Computed values

Crystal, Symmetry, Theory, mh* (harmonic average over directions) [m_e], Shear modulus (VRH average) [GPa], Young's modulus (Voigt–Reuss–Hill average) [GPa], C11 [GPa], C12 [GPa]
InBN₂, No. 115, GGA-PBEsol, 0.294, 114.5, 292.6, 399.9, 73.49